First-principles data

With r2SCAN ΔSCF on r2SCAN+rVV10 geometries, we obtain for a surface Si atom (bonded to F and 3 O, and to N of the adsorbate; 1.4 Å below the adsorbate-free surface's top heavy atom) beside intact adsorbed pyridine on amorphous SiO2 with a surface fluorine density of 4.1 nm⁻² (coverage 0.69 per nm²) (remark: its lab check passed, but had no case like this; one small patch, and a learned potential made the glass; the surface is metastable, as it has a lower form) a core-level Si 2p3/2 binding energy (from the vacuum level of the adsorbate-free surface, calibrated to one measured line) of 109.47 eV, a core-level Si 2p3/2 binding-energy shift (relative to the substrate's own line) of -0.04 eV, an initial-state part of the Si 2p3/2 shift (relative to the substrate's own line) of 0.08 eV and a final-state (screening) part of the Si 2p3/2 shift (relative to the substrate's own line) of -0.12 eV. Calculations on a Si atom (bonded to H and 3 C) of intact adsorbed SiHMe3 on bare Si(100), with buckled dimers (p(2×2)) (coverage 0.85 per nm²) with PBEsol ΔSCF on r2SCAN+rVV10 geometries (remark: its lab check passed, but had no case like this; less sure, as electrons probably drifted into a level that the hole pulls down) yield a core-level Si 2p3/2 binding energy (from the vacuum level of the adsorbate-free surface, calibrated to one measured line) of 105.87 eV and a core-level Si 2p3/2 binding-energy shift (relative to the substrate's own line) of 1.53 eV.